Simulation summary

We ran r2SCAN+rVV10 on a freestanding (101)-oriented tetragonal ZrO2 (P42/nmc) thin film with a thickness of 6 cation layers (3.6 × 3.6 × 5.2 Å cell setting, adsorbate-free, 1 Zr-site Mg dopant(s) and 1 vacant O site(s) per 45 Å² cell, dopants at mid-thickness) (remark: not checked against measurements; the doped film is only metastable; includes a rearrangement of a face) and found that its solution energy of magnesium for host + rock-salt MgO → Mg-doped host + monoclinic ZrO2 is 1.399 eV per Mg and its absolute change on doping in the vacuum-level difference between the two faces is 0.35 eV.

When a freestanding (101)-oriented tetragonal Hf0.5Zr0.5O2 (P42/nmc) thin film with a thickness of 6 cation layers (hkl w.r.t. the 3.6 × 3.6 × 5.2 Å cell, planes alternately Hf and Zr, clean surfaces, 1 Mg_Hf and 1 V_O in a 45 Å² lateral cell, dopants at the film centre) is calculated with LDA on r2SCAN+rVV10 geometries (remark: not checked against measurements; includes the doped film's leaving its phase), the solution energy of magnesium for host + rock-salt MgO → Mg-doped host + monoclinic HfO2 is 0.611 eV per Mg and the absolute change on doping in the vacuum-level difference between the two faces is 0.08 eV.